Simulation summary

Na4TlCu3F12 (Im-3) by r2SCAN+U => μ_Cu 0.60 μB
V₂Ni₉Cu (P4/mmm, no. 123) by DFT-r2SCAN => μ_V -0.06 μB, μ_Cu 0.04 μB
VCrFeAl (F4̄3m, no. 216) by DFT-r2SCAN => μ_V -1.25 μB, μ_Cr 2.11 μB, μ_Fe 1.25 μB
CsFeInCl₆ (C2, no. 5) by r2SCAN+U+rVV10 => μ_Fe 3.62 μB
YZr₂Co₃ (P4/mmm, no. 123) by DFT-r2SCAN => μ_Y -0.19 μB, μ_Zr -0.29 μB
Na₂MnAuBr₆ (P1, no. 1) by r2SCAN+U+rVV10 => μ_Mn 4.15 μB, μ_Au -0.09 μB
CrZrSe₄ (P2/m, no. 10) by r2SCAN+rVV10 => μ_Cr 2.73 μB
RbMgCrCl₆ (P312, no. 149) by r2SCAN+U+rVV10 => μ_Cr 2.75 μB
Co₄Ni₇Ir (P1̄, no. 2) by DFT-r2SCAN => μ_Ir 0.69 μB
La₅Sn₃S (P6₃/mcm, no. 193) by DFT-r2SCAN => μ_Sn -0.04 μB
Hf₂FeCoIr₂In₂ (P4̄m2, no. 115) by DFT-r2SCAN => μ_Hf -0.05 μB, μ_Fe 2.50 μB, μ_Co -1.60 μB
MnCo₂Pt₉ (P4/mmm, no. 123) by DFT-r2SCAN => μ_Mn 4.07 μB, μ_Co 2.30 μB
CoNi₂ (Cmcm, no. 63) by DFT-r2SCAN => μ_Co 2.03 μB
Ca₂YbTaO₆ (Pc, no. 7) by DFT-r2SCAN => μ_Yb 0.93 μB
LaCeHgO2 (I4mm) by DFT-r2SCAN => μ_Ce 0.88 μB, μ_Hg 0.08 μB
RbMgTiBr₆ (C2/c, no. 15) by r2SCAN+U+rVV10 => μ_Ti 0.89 μB
U₄TiO₄Se₄ (C2/m, no. 12) by DFT-r2SCAN => μ_Ti 0.72 μB
Na₃U₂PuS₆ (C2/m, no. 12) by DFT-r2SCAN => μ_U 2.49 μB, μ_Pu 4.91 μB
SrEuPBr (R3m, no. 160) by r2SCAN+rVV10 => μ_Eu 6.82 μB, μ_P -0.07 μB
RuPd8 (I4/mmm) by DFT-r2SCAN => μ_Ru 2.39 μB
VCrFeGe (F4̄3m, no. 216) by DFT-r2SCAN => μ_V -0.84 μB, μ_Cr 1.35 μB, μ_Fe 0.53 μB
RbGdBeF₆ (P2₁/m, no. 11) by DFT-r2SCAN => μ_Gd 6.87 μB
CrMnIrSi (F4̄3m, no. 216) by DFT-r2SCAN => μ_Cr -1.81 μB, μ_Mn 3.49 μB, μ_Ir 0.27 μB, μ_Si 0.05 μB
Sr₂La₂CoW₂O₁₂ (R3̄m, no. 166) by r2SCAN+U => μ_Co 2.59 μB
Mn₂Pd₅In (Pbam, no. 55) by DFT-r2SCAN => μ_Mn 4.20 μB, μ_In -0.03 μB
C₁₈H₂₂CoN₄O₁₆ (P1̄, no. 2) by r2SCAN+rVV10 => μ_Co 2.58 μB
NaVSe₂ (R3̄m, no. 166) by DFT-r2SCAN => μ_V 1.90 μB, μ_Se -0.07 μB
C₂₂H₂₄CuN₁₄O₆ (P1̄, no. 2) by r2SCAN+rVV10 => μ_Cu 0.66 μB
Mg₂Cr₃VS₈ (R3̄m, no. 166) by DFT-r2SCAN => μ_Cr 2.81 μB, μ_V 1.76 μB
BiCrF₆ (R3̄, no. 148) by r2SCAN+U => μ_Cr 2.41 μB
C₈H₁₆Au₂N₈Ni (C2/m, no. 12) by r2SCAN+rVV10 => μ_Ni 1.61 μB
Co₅Zn (C2/m, no. 12) by DFT-r2SCAN => μ_Zn -0.05 μB